rSCAN predicts that ordered In0.8Ga0.2Sb0.6As0.4 in Cm, no. 8 (remark: doubtful: it includes the strain energy of another functional's geometry) has a mixing energy relative to In4GaSb5 and In4GaAs5 in the Imm2 structure of 12.32 meV per atom. DFT (LDA) gives ordered In0.8Ga0.2Sb0.4As0.6 in Cm, no. 8 a mixing energy relative to In4GaSb5 and In4GaAs5 in the Imm2 structure of 8.852 meV per atom.